{"compound": "3C-SiC", "system": "As interstitial", "method": "HSE", "remark": "a lower state may be missing; the guest may have taken a host atom's site; this method missed its lab check on levels", "PL band width W(300 K) for hole capture by the +1 state [eV]": 0.54}